DFT results

At the DFT-HSE06 level, the (11-20) surface plane of Mg2NiO3 (P-3m1) (film thickness 7.5 Å) shows an average nearest-neighbour interatomic distance of 2.024 Å, a film thickness (nucleus to nucleus) of 5.864 Å and a shortest interatomic contact of 1.989 Å.

At the DFT-r2SCAN level, the (110) surface of MoMn2Ga (P4/mmm) (4.2 Å film) (remark: doubtful) shows an average nearest-neighbour interatomic distance of 2.615 Å, a film thickness (nucleus to nucleus) of 2.767 Å and a shortest interatomic contact of 2.586 Å.

According to DFT-HSE06, the (100) surface plane of RaPo3 (P4/mbm) (film thickness 12.3 Å) has an average nearest-neighbour interatomic distance of 3.305 Å, a film thickness (nucleus to nucleus) of 11.88 Å and a shortest interatomic contact of 3.135 Å.

At the DFT-r2SCAN level, the (10-10) surface plane of Hf3IrAl3Si2 (P-62m) (film thickness 17.0 Å) shows an average nearest-neighbour interatomic distance of 2.596 Å, a film thickness (nucleus to nucleus) of 15.72 Å and a shortest interatomic contact of 2.506 Å.

According to DFT-PBEsol, the (110) surface plane of Heusler CeCu2In (film thickness 4.7 Å) has an average nearest-neighbour interatomic distance of 2.696 Å, a film thickness (nucleus to nucleus) of 2.753 Å and a shortest interatomic contact of 2.643 Å.

According to DFT-r2SCAN, the (100) surface plane of La2RuZn4 (P4/nmm) (film thickness 3.5 Å) has an average nearest-neighbour interatomic distance of 2.601 Å, a film thickness (nucleus to nucleus) of 2.507 Å and a shortest interatomic contact of 2.465 Å.

According to DFT-r2SCAN, the (100) surface plane of SrAuZn3 (I4mm) (film thickness 6.4 Å) has an average nearest-neighbour interatomic distance of 2.682 Å, a film thickness (nucleus to nucleus) of 4.250 Å and a shortest interatomic contact of 2.505 Å.

According to DFT-r2SCAN, the (100) surface of Mg2ScSn3 (Cmmm) (6.7 Å film) has an average nearest-neighbour interatomic distance of 3.122 Å, a film thickness (nucleus to nucleus) of 4.762 Å and a shortest interatomic contact of 2.975 Å.

At the DFT-r2SCAN level, the (100) surface plane of Pd5In2Ge (Pbam) (film thickness 11.2 Å) shows an average nearest-neighbour interatomic distance of 2.570 Å, a film thickness (nucleus to nucleus) of 10.00 Å and a shortest interatomic contact of 2.419 Å.

According to DFT-r2SCAN, the (100) surface plane of Sc4TiO4Se4 (C2/m) (film thickness 13.1 Å) has an average nearest-neighbour interatomic distance of 2.222 Å, a film thickness (nucleus to nucleus) of 11.91 Å and a shortest interatomic contact of 1.861 Å.

At the DFT-PBEsol level, a (001) film of TaSn (≈11 Å thick, Sn → Ga substitution at the outermost Sn sites) shows an average nearest-neighbour interatomic distance of 2.739 Å, an out-of-plane distance between the outermost atoms of 8.720 Å and a nearest-neighbor distance between a substituted site and the rest of the film of 2.712 Å.

According to DFT-HSE06, the (001) surface plane of SrYCuSe3 (P2_1/m) (film thickness 8.7 Å) has an average nearest-neighbour interatomic distance of 2.698 Å, a film thickness (nucleus to nucleus) of 6.484 Å and a shortest interatomic contact of 2.475 Å.

According to DFT-PBEsol, the (100) surface plane of Ho2SbO2 (I4/mmm) (film thickness 3.8 Å) has an average nearest-neighbour interatomic distance of 2.332 Å, a film thickness (nucleus to nucleus) of 3.285 Å and a shortest interatomic contact of 2.117 Å.

At the DFT-PBEsol level, a (100) film of CaIrSn (around 11 Å in thickness, indices relative to the ordered structure's axes, outermost Ca exchanged for La) shows an average nearest-neighbour interatomic distance of 2.741 Å, an out-of-plane distance between the outermost atoms of 9.366 Å and a nearest-neighbor distance between a substituted site and the rest of the film of 2.879 Å.

According to DFT-r2SCAN, the (11-20) surface plane of Mn3Co3Si2 (R3m) (film thickness 7.9 Å) has an average nearest-neighbour interatomic distance of 2.375 Å, a film thickness (nucleus to nucleus) of 6.817 Å and a shortest interatomic contact of 2.310 Å.

At the DFT-r2SCAN level, the (11-20) surface plane of PtAu3 (P-6m2) (film thickness 4.2 Å) shows an average nearest-neighbour interatomic distance of 2.721 Å, a film thickness (nucleus to nucleus) of 2.808 Å and a shortest interatomic contact of 2.496 Å.

At the DFT-r2SCAN level, the (100) surface plane of FeCo5Ni2 (I4/mmm) (film thickness 6.9 Å) shows an average nearest-neighbour interatomic distance of 2.428 Å, a film thickness (nucleus to nucleus) of 5.293 Å and a shortest interatomic contact of 2.402 Å.

According to DFT-r2SCAN, the (010) surface plane of MgAu3Zn4 (C2/m) (film thickness 5.5 Å) has an average nearest-neighbour interatomic distance of 2.652 Å, a film thickness (nucleus to nucleus) of 3.812 Å and a shortest interatomic contact of 2.607 Å.

According to DFT-r2SCAN, the (10-10) surface plane of SrNiSi2 (R-3m) (film thickness 4.5 Å) has an average nearest-neighbour interatomic distance of 2.496 Å, a film thickness (nucleus to nucleus) of 2.809 Å and a shortest interatomic contact of 2.256 Å.

At the DFT-HSE06 level, the (001) surface of BaSnS3 (Pnma) (7.3 Å film) shows an average nearest-neighbour interatomic distance of 2.615 Å, a film thickness (nucleus to nucleus) of 5.992 Å and a shortest interatomic contact of 2.408 Å.

According to DFT-PBEsol, the (11-20) surface plane of FeCo4Ni3 (R3m) (film thickness 3.7 Å) has an average nearest-neighbour interatomic distance of 2.313 Å, a film thickness (nucleus to nucleus) of 2.350 Å and a shortest interatomic contact of 2.219 Å.

At the DFT-r2SCAN level, the (110) surface of MgZrZn2 (Fm-3m) (20.7 Å film) shows an average nearest-neighbour interatomic distance of 2.796 Å, a film thickness (nucleus to nucleus) of 18.90 Å and a shortest interatomic contact of 2.721 Å.

At the DFT-PBEsol level, the (100) surface plane of U2Ni2Sn (P4/mbm) (film thickness 10.0 Å) shows an average nearest-neighbour interatomic distance of 2.558 Å, a film thickness (nucleus to nucleus) of 8.038 Å and a shortest interatomic contact of 2.491 Å.

At the DFT-HSE06 level, the (11-20) surface of Al5P2As2Sb (R3m) (4.0 Å film) shows an average nearest-neighbour interatomic distance of 2.356 Å, a film thickness (nucleus to nucleus) of 3.048 Å and a shortest interatomic contact of 2.288 Å.